Computed values

At the hybrid DFT (HSE06) level, Y on Al's site next to a vacancy of Al in wurtzite AlN (P63mc) (charge -2, spin 1/2, about Cs symmetry, nucleus: Al with 5 N at 1.86 to 2.23 Å, 1.86 Å from the atom with the most spin) (remark: the isotropic part lacks core polarization) shows an aluminum-27 A-tensor principal value closest to zero of -30.7 MHz, a principal ²⁷Al hyperfine coupling of second-largest magnitude of -32.4 MHz and a principal ²⁷Al hyperfine coupling of largest magnitude of -33.8 MHz.
At the hybrid DFT (HSE06) level, N on O's site next to a vacancy of O in theta-Al2O3 (C2/m) (charge 0, spin 1/2, on the O site with 3 Al at a mean 1.83 Å and the O site with 4 Al at a mean 1.93 Å, about Cs symmetry, nucleus: Al with 3 O at 1.75 to 1.78 Å, with the most spin) (remark: this charge is never the stable one; the isotropic part lacks core polarization) shows an aluminum-27 A-tensor principal value closest to zero of 560 MHz, a principal ²⁷Al hyperfine coupling of second-largest magnitude of 560 MHz and a principal ²⁷Al hyperfine coupling of largest magnitude of 659 MHz.